First-principles data

Calculations on an ordered monolayer of the thiol C12H23F3S (R-SH → RS* + ½ H2, R = 12,12,12-trifluorododecyl) on bare Ag(111) (3.47 molecules per nm², 1 per cell) with optB88-vdW on rev-vdW-DF2 geometries (remark: not checked against measurements; noisy by about 0.05 eV) yield a Φ_bare of 4.82 eV.
With optB88-vdW on rev-vdW-DF2 geometries, we obtain for an ordered monolayer of the sulfonic acid C8H18O3S (R-SO3H → RSO3* + ½ H2, R = octyl) on clean Ta(110) (4.35 molecules per nm², 1 per cell) (remark: not checked against measurements; noisy by about 0.05 eV) a Φ_bare of 4.99 eV.
With rev-vdW-DF2, we obtain for an ordered monolayer of the thiol C11H25NS (R-SH → RS* + ½ H2, R = 11-aminoundecyl) on clean Ir(111) (3.93 molecules per nm², 1 per cell) (remark: not checked against measurements) a Φ_bare of 5.78 eV.
With r2SCAN+rVV10 on rev-vdW-DF2 geometries, we obtain for an ordered monolayer of the thiol C4H10S (R-SH → RS* + ½ H2, R = butyl) on Ta-terminated (0001) face of θ-TaN (4.48 molecules per nm², 1 per cell) (remark: not checked against measurements) a Φ_bare of 5.25 eV.
Calculations on an ordered monolayer of the phosphonic acid C12H24F3O3P (R-PO(OH)2 → RPO3H* + ½ H2, R = 12,12,12-trifluorododecyl) on bare Al(111) (4.15 molecules per nm², 2 per cell) with BEEF-vdW on rev-vdW-DF2 geometries (remark: not checked against measurements) yield a Φ_bare of 4.27 eV.
Calculations on an ordered monolayer of the phosphonic acid C11H23O3P (R-PO(OH)2 → RPO3H* + ½ H2, R = undec-10-enyl) on clean Pt(111) (5 molecules per nm², 1 per cell) with rev-vdW-DF2 (remark: not checked against measurements) yield a Φ_bare of 5.98 eV.
Calculations on an ordered monolayer of the phosphonic acid C8H19O3P (R-PO(OH)2 → RPO3H* + ½ H2, R = octyl) on clean ZrN(100) surface (4.77 molecules per nm², 1 per cell) with optB88-vdW on rev-vdW-DF2 geometries (remark: not checked against measurements; noisy by about 0.05 eV) yield a Φ_bare of 2.71 eV.
With optB88-vdW on rev-vdW-DF2 geometries, we obtain for an ordered monolayer of the phosphonic acid C6H2F5O3P (R-PO(OH)2 → RPO3H* + ½ H2, R = pentafluorophenyl) on clean RuAl(110) surface (3.99 molecules per nm², 2 per cell) (remark: not checked against measurements; r2SCAN+rVV10's magnetism here may be an artefact; noisy by about 0.05 eV) a Φ_bare of 4.92 eV.
Calculations on an ordered monolayer of the thiol C4H10S (R-SH → RS* + H*, R = butyl, H* on a surface anion) on clean RuO2(110) surface (3.4 molecules per nm², 2 per cell) with r2SCAN+rVV10 on rev-vdW-DF2 geometries (remark: not checked against measurements; r2SCAN+rVV10's magnetism here may be an artefact) yield a Φ_bare of 5.61 eV.
Calculations on an ordered monolayer of the alkyne C10H18 (R-C≡CH → RCC* + ½ H2, R = octyl) on bare NiAl(110) (3.46 molecules per nm², 2 per cell) with optB88-vdW on rev-vdW-DF2 geometries (remark: not checked against measurements; noisy by about 0.05 eV) yield a Φ_bare of 4.88 eV.
With optB88-vdW on rev-vdW-DF2 geometries, we obtain for an ordered monolayer of the phosphonic acid C12H11O3P (R-PO(OH)2 → RPO3H* + ½ H2, R = biphenyl-4-yl) on clean Ni(111) (3.21 molecules per nm², 1 per cell) (remark: not checked against measurements; noisy by about 0.05 eV) a Φ_bare of 5.39 eV.
Calculations on an ordered monolayer of the phosphonic acid C12H11O3P (R-PO(OH)2 → RPO3H* + ½ H2, R = biphenyl-4-yl) on bare Rh(111) (4.6 molecules per nm², 2 per cell) with optB88-vdW on rev-vdW-DF2 geometries (remark: not checked against measurements; noisy by about 0.05 eV) yield a Φ_bare of 5.46 eV.
Calculations on an ordered monolayer of the sulfonic acid C4H10O3S (R-SO3H → RSO3* + ½ H2, R = butyl) on clean Cu(100) (4.51 molecules per nm², 2 per cell) with optB88-vdW on rev-vdW-DF2 geometries (remark: not checked against measurements; noisy by about 0.05 eV) yield a Φ_bare of 4.83 eV.
Calculations on an ordered monolayer of the carboxylic acid C11H5F17O2 (R-COOH → RCOO* + ½ H2, R = 1H,1H,2H,2H-perfluorodecyl) on clean Ti(0001) (3.37 molecules per nm², 1 per cell) with r2SCAN+rVV10 on rev-vdW-DF2 geometries (remark: not checked against measurements; r2SCAN+rVV10's magnetism here may be an artefact) yield a Φ_bare of 4.63 eV.
With optB88-vdW on rev-vdW-DF2 geometries, we obtain for an ordered monolayer of the thiol C7H8S (R-SH → RS* + ½ H2, R = benzyl) on bare TiN(100) (3.74 molecules per nm², 1 per cell) (remark: not checked against measurements; noisy by about 0.05 eV) a Φ_bare of 3.20 eV.
With r2SCAN+rVV10 on rev-vdW-DF2 geometries, we obtain for an ordered monolayer of the amine C4H11N (R-NH2 → RNH2*, R = butyl) on bare tetragonal W2N(001), of the β-Mo2N type (3.64 molecules per nm², 2 per cell) (remark: not checked against measurements) a Φ_bare of 3.92 eV.